Computed values

- hydrogen-terminated silicon (110) with one Si-H bond per top-layer atom, etch step (*Si)(*SiH)2SiF + HF(g) + H2O(g) → (*SiH)2SiF2 + *SiH + H2O(g) (HF breaking the Si-Si back bond, with H2O as the proton's relay), simulation cell of 1.25 nm²: r²SCAN+rVV10 (remark: the saddle covers only part of the step) ΔE_ZPE, adsorbed reactant to TS 0.01 eV, ZPE(TS) − ZPE(separated reactants) 0.17 eV
- InAl7N8 [Cm], K on Al's site, an ordered alloy, on the 2a site with 4 N neighbours at a mean 1.91 Å: DFT-r2SCAN (remark: a lower state may be missing) number of unpaired electrons per defect of charge -1 1, number of unpaired electrons per defect of charge -2 0.0
- AlN in the flat-layer P6_3/mmc-type hexagonal structure (planarity imposed), with Ca on 8.33% and Ge on 8.33% of cation sites, zero external stress, random alloy modelled by one Al40Ca4Ge4N48 SQS: DFT (LDA) (remark: not checked against measurements) energy difference from the wurtzite phase, E − E_wurtzite 205.9 meV per formula unit
- amorphous In-Zn-O with In:Zn = 1:1, O atom (bonded to 3 In and 1 Zn at 2.06 to 2.36 Å), defect-free quenched configuration #2: HSE06 on r²SCAN geometries (remark: such values missed their lab check; a learned potential made the glass) NQCC C_Q for ¹⁷O 1.90 MHz
- cubic AlNi [Pm-3m], O–O complex, with each O sitting off-centre in its own Ni vacancy,, CsCl-type lattice, 108-site simulation cell, r(O–O) = 2.36 Å, nominal site separation 2.86 Å, coordination shells of 4 Al around one O and 4 Al + 1 Ni around the other, sharing 2 host atoms: DFT-r2SCAN change in total relaxation volume on association of the two defects -0.9 Å3, largest shift in position of any host atom 0.35 Å, lower of the 2 different partial charges on oxygen from Bader analysis -1.77 e, higher of the 2 different partial charges on oxygen from Bader analysis -1.69 e, nearest-neighbor O–Al distance (smaller of 2 distinct values) 1.87 Å, shortest O-Al interatomic distance, higher of 2 distinct values 1.90 Å
- short-circuited Pt(001)/BaTiO3(001)/Pt(001) capacitor with a tetragonal P4mm film, 17 cation layers, TiO2-terminated, -1% biaxial strain, fcc Pt strained to match the film, abrupt interfaces, single domain: r²SCAN+rVV10 (remark: the same calculation in HSE06 missed its lab check; sensitive to the k-mesh; carriers spilled into the film in r2SCAN+rVV10, so barriers and fields reflect a pinned band edge, not the interface) electron Schottky barrier height with polarization pointing away from the interface 0.46 eV, φBn at the interface where P points from the film into the electrode -0.31 eV, depth of the valence-band maximum below the electrode Fermi level (P away from the interface) 1.78 eV, depth of the valence-band maximum below the electrode Fermi level (P toward the interface) 2.55 eV
- ZrO2:Sr (Pca2₁, 3.12% cation-site substitution, 1.56% of O sites vacant for charge balance), uniform switching through the tetragonal structure, (001) film, ε_biax = +2%, one quasirandom Zr31SrO63 cell: r²SCAN+rVV10 (remark: this method missed its lab check; the tetragonal structure is no minimum here, so the path may pass by others; real films switch at far lower fields) intrinsic Ec from the steepest slope of the path (forward) 7.1 MV/cm, Ec,int from the path's maximum slope, backward direction 3.7 MV/cm
- amorphous Al2O3 (7.2 F nm⁻²), ligand transfer F* + Hhfac → hfac* + HF, which hands hfac to a top Al atom (originally bonded to 2 O and 2 F), surface area of 1.11 nm² per cell: r²SCAN+rVV10 (remark: not checked against measurements; one patch of a glass that a learned potential made; the surface is metastable, as it has a lower form) adsorption energy before reaction (negative if bound) -1.43 eV, energy change of reaction, separated reactants to products after desorption -0.36 eV, final-state energy before desorption, relative to the separated reactants -0.63 eV, desorption energy (E_des) of the gas-phase product 0.28 eV, reaction energy from the separated reactants to the separated products, in the surface's lowest form found -0.64 eV
- interstitial hydrogen in amorphous indium gallium zinc oxide (In:Ga:Zn = 2:3:1), 174-atom cell, configuration 5: HISS (remark: a learned potential made the glass; not checked against measurements) energy below the CB edge at which the formation energies of the most stable +1 site and the most stable -1 site cross (hydride only for charge -1) -0.54 eV, depth of the thermodynamic transition level ε(+1/-1) below the CBM, using the most stable site for each charge -0.41 eV
- cubic Al [Fm-3m], brittle cleavage along a (111) sheet of Sb solutes occupying Al lattice sites, 3.63 Sb atoms/nm² (1 per 4 primitive surface cells), charge-neutral supercell, cleaved between atomic layers 2.30 Å apart, Sb on the relaxed cleavage surface: DFT-r2SCAN work function (of the face with Sb) 4.41 eV
- gaseous Ru(cod), name: (1,5-cyclooctadiene)ruthenium: binary-encounter-Bethe (BEB) theory on Hartree-Fock orbitals with an ωB97M-V threshold (remark: not checked against measurements; Hartree-Fock's electronic state may differ from DFT's) Maxwellian-averaged ionization rate coefficient at an electron temperature of 2 eV 1.9e-15 m³/s, Maxwellian-averaged ionization rate coefficient at an electron temperature of 3 eV 1e-14 m³/s, Maxwellian-averaged ionization rate coefficient at an electron temperature of 5 eV 4.9e-14 m³/s, Maxwellian-averaged ionization rate coefficient at an electron temperature of 10 eV 2.1e-13 m³/s
- 4H-SiC, Au_Si defect, 4H polytype, hexagonal silicon site, q = -1, 2 unpaired spins, without phonon-carrier scattering, orientation-averaged: PBEsol (partly with r²SCAN force constants) + T-matrix and Boltzmann transport (remark: the same calculation in r2SCAN missed its lab check on dopants that give free carriers; the defect's scattering is probably a little low; leaves out scattering by the defect's spin or reorientation; from a small supercell, whose images affect the defect strongly; rough, as its distortion may be an artifact of one k-point; the force constants are rough; sensitive to a small gap between the defect's levels) phonon thermal conductivity at room temperature and a defect density of 1 × 10¹⁷ cm⁻³ 418 W/m-K, lattice thermal conductivity at room temperature for a defect concentration of 1 × 10¹⁸ cm⁻³ 380 W/m-K, lattice thermal conductivity κl (300 K, 1e19 defects/cm³) 257 W/m-K, kph (300 K, defect conc. 1e20 cm⁻³) 95.5 W/m-K
- gaseous Co(SiH3)(CO)4: PBE0-D3(BJ) central-atom-to-ligand Co-Si distance 2.325 Å, central-atom-to-ligand Co-C distance 1.769 Å, intrinsic atomic orbital charge on the central Co 0.58 e, net atomic charge of the central cobalt atom by Bader partitioning 0.28 e
- cubic AlIr [Pm-3m], Cl bound to the Al vacancy, Cl neighbouring 8 Ir and 6 Al, vacancy creation included, Cl from HCl precursor giving off H2, Al removed to its elemental phase: r²SCAN+rVV10 on rescaled r²SCAN geometries (remark: not checked against measurements; the real crystal is probably full of vacancies, unlike this ideal one) solution energy without ZPE correction 6.73 eV, ΔE_sol (with r2SCAN ZPE correction) 6.72 eV
- MnP-type NiSi, Vac_Ni-Sn_Ni complex, in the lowest-lying minimum on its diffusion path: RPBE (remark: a rival form or path lies close; not checked against measurements) lowest eigenvalue of the elastic dipole tensor (positive for lattice expansion) 7.0 eV, intermediate principal elastic dipole component (sign convention: positive = expansive) 11.0 eV, elastic dipole tensor, max. principal value (> 0 for expansion) 13.0 eV
- reaction Co(acac)* → Co* + acac* on Co/Si-terminated CoSi(100), acac: acetylacetonate: harmonic transition-state theory on r²SCAN+rVV10//rev-vdW-DF2 (remark: the same calculation in rev-vdW-DF2 missed its lab check on barriers; the energy of spin polarization is rev-vdW-DF2's; the saddle has no imaginary mode on a rigid slab; may be too high, as its change with spin is borrowed; the barrier may be too low, as DFT didn't follow the whole path; a much lower path may exist; the slab's lower magnetic state isn't used) log₁₀ of the forward rate constant kf (s⁻¹) at 200 °C -4.3, log₁₀ of the forward rate constant kf (s⁻¹) at 300 °C -1.0, log₁₀ of the forward rate constant kf (s⁻¹) at 400 °C 1.4, log10 of the backward rate constant in site⁻¹ s⁻¹ at 300 °C and unit coverages 4.1
- cubic AlP [F-43m], Al-site In at the (111) ISF, net charge 0, measured from its energy on the bulk site: r²SCAN (VASP) (remark: not checked against measurements) E_seg (hexagonal stacking, 0.4 Å from the fault midplane toward the cation face) -0.017 eV, site energy at 2.8 Å from the fault center toward the anion face (hexagonal stacking) -0.019 eV, site energy ΔE in a cubic stacking environment, 3.6 Å from the centre of the planar defect towards the cation-terminated face 0.004 eV, relative energy of the site in a cubic-stacked layer 5.9 Å from the fault centre towards the anion-terminated face 0.002 eV, site energy ΔE in a cubic stacking environment, 9.9 Å from the centre of the planar defect towards the cation-terminated face 0.000 eV
- baddeleyite-type HfO2, Nb_Hf defect, defect charge +1, concentration 1e20 cm⁻³, carrier-phonon scattering not included: r²SCAN + T-matrix and Boltzmann transport (remark: this method missed its lab check on dopants that give free carriers; the defect's scattering is probably a little low; the host's anharmonic force constants fit less well than usual) average defect scattering rate of 1.5 THz phonons from the force-constant difference alone 0.27 ns⁻¹, average defect scattering rate of 2 THz phonons from the force-constant difference alone 1.0 ns⁻¹, average defect scattering rate of 3 THz phonons from the force-constant difference alone 7.2 ns⁻¹, average defect scattering rate of 4 THz phonons from the force-constant difference alone 13 ns⁻¹, average defect scattering rate of 6 THz phonons from the force-constant difference alone 18 ns⁻¹, average defect scattering rate of 8 THz phonons from the force-constant difference alone 28 ns⁻¹
- clean RuAl(110) surface, surface Ru atom (bonded to H, 6 Al and 4 Ru, and to C of the adsorbate; 0.1 Å above the adsorbate-free surface's top heavy atom) beside reacted SiHMe3 (split into C2H6Si (on Ru), H (on Ru) and CH3 (on Ru)), at a coverage of 1.00/nm²: r²SCAN ΔSCF on r²SCAN+rVV10 geometries (remark: its lab check passed, but had no case like this; its calibration, in a metal, may not carry over; other products may be lower) EB(Ru 3d5/2) (EF = 0, calibrated to one experimental line) 278.80 eV
- hexagonal SiC (4H, P6₃mc) with 1.3×10²¹ P atoms/cm³ occupying 2.78% of the Si positions, ordered neutral k-site dopants, 4 C neighbors, undoped-host lattice (r2SCAN), site sym. 3m, w/o SOC: LAK on r²SCAN geometries (remark: not checked against measurements) calculated intrinsic band gap of the host material 3.008 eV
- gas-phase dissociative electron attachment e⁻ + PhNO2 → Ph + NO2⁻, parent molecule: nitrobenzene: ωB97M-V//ωB97X-D3(BJ) (remark: not checked against measurements) thermochemical threshold Eth(0 K) 0.90 eV
- amorphous HfO2 on amorphous InGa3Zn2O8, model's only O atom bonded to three Hf and one Ga in the amorphous HfO2 in a stack: PBEsol on HSE06 geometries (remark: atoms' shifts narrowly missed their lab check; one small model of the interface; includes this model's interface dipole) O 1s binding energy shift in the initial-state approximation, relative to the average binding energy in the interior of the amorphous InGa3Zn2O8 -0.08 eV
- ScAl7N8 [Cm], interstitial P, an ordered alloy: DFT-r2SCAN (remark: this charge state isn't settled) net atomic charge of P from Bader analysis, defect charge state +3 1.98 e, net atomic charge of P from Bader analysis, defect charge state 0 -0.25 e, net atomic charge of P from Bader analysis, defect charge state -1 -0.81 e
- CH2CN(a) → CH2(a) + CN(a) at the Si-terminated NiSi2(111) surface: harmonic transition-state theory on r²SCAN+rVV10//rev-vdW-DF2 (remark: the same calculation in rev-vdW-DF2 missed its lab check on barriers) log₁₀ of the forward rate constant kf (s⁻¹) at 200 °C -5.5, log₁₀ of the forward rate constant kf (s⁻¹) at 300 °C -2.3, log₁₀ of the forward rate constant kf (s⁻¹) at 400 °C -0.1, log10 of the backward rate constant in site⁻¹ s⁻¹ at 300 °C and unit coverages 2.2